InGa2TeSSe (Cm) / r²SCAN-L (remark: doubtful: it includes the strain energy of another functional's geometry) / energy relative to the composition-weighted average of InGa$_2$Te$_2$Se and InGa$_2$S$_2$Se in their Cm forms 8.426 meV/atom